Simulation summary

With r2SCAN+D3(BJ), we obtain for Ag2 Sn1 Te3 (#36) (remark: doubtful: the gap is so narrow that the bands may be inverted) a hole mass (harmonic mean over directions) of 0.932 m_e.
With r2SCAN+SOC, we obtain for a substitutional phosphorus impurity at the selenium site (PSe) in Ba4 Bi1 Se2 (#141) (site fraction 1/8) a density of states within about 0.4 eV of the Fermi level of 0.608 states/eV per atom.
Calculations on the (100) surface of Ag3Cu (P4/nmm) (8.5 Å film) with r2SCAN+SOC (remark: doubtful: it includes the strain energy of another functional's geometry) yield a surface energy of 1.2 J/m².
With DFT-r2SCAN, we obtain for a neutral Bi vacancy in Rh6B2Sn3Bi2 (P-62m) (26-atom cell) a mean outward shift of the defect site's first shell of neighbours of 0.073 Å and a largest shift of a host atom of 0.102 Å.
Calculations on cubic Laves phase TiCo2 with LAK yield a density of states within about 0.4 eV of the Fermi level of 1.300 states/eV per atom.
With PBEsol+D3+SOC, we obtain for Ag5 In2 Sn2 (#2) a computed band gap of 0.0 eV.
With rev-vdW-DF2, we obtain for a neutral carbon vacancy (VC) in C1 Sc4 Se3 (#65) (32-atom supercell) a density of states within about 0.4 eV of the Fermi level of 0.431 states/eV per atom.
Calculations on Ta2Al (I4/mcm) with r2SCAN+SOC yield a density of states within about 0.2 eV of the Fermi level of 0.592 states/eV per atom.
With r2SCAN+rVV10, we obtain for a substitutional cobalt impurity at the niobium site (CoNb) in Li1 Nb1 O2 (#194) (with 25% cobalt) (remark: doubtful: the moment doesn't fit the electron count, so bands are partly filled on this k-mesh) a net spin moment of the cell of 3.722 μB and a largest spin moment on one atom of 2.886 μB.
Calculations on the Mg2 N3 Ta1 (100) surface (#36) (d_slab = 15.2 Å) with DFT-r2SCAN yield an ionization potential of 4.9 eV.
Calculations on F4 Ir1 O2 Rb2 (#12) with DFT-r2SCAN yield a computed widest gap near the Fermi level of 0.927 eV and a computed gap between filled and empty levels of 0.224 eV.
Calculations on the Ba1 Ga2 Pt2 (100) surface (#129) (d_slab = 8.9 Å) with MACE-MPA-0 (machine-learned potential) yield a surface energy of 0.7 J/m².
With DFT-r2SCAN, we obtain for the Pd2 Sn1 Y1 (10-10) surface (#194) (d_slab = 11.8 Å) a work function of 3.5 eV.
Calculations on the Ir2 Sc4 Si1 (10-11) surface (#166) (d_slab = 15.4 Å) with vdW-DF-cx yield a density of states within about 0.2 eV of the Fermi level of 0.632 states/eV per atom.
With DFT-HSE06, we obtain for a substitutional nitrogen impurity at the oxygen site (NO) (site 1 of 4) in Ir1 O4 Y1 (#14) (site fraction 1/32) a substitution energy of 3.6 eV.
Calculations on a 2D sheet of S1 Te1 W1 (#186) (2L) with rev-vdW-DF2 (remark: doubtful) yield an ionization potential of 3.4 eV.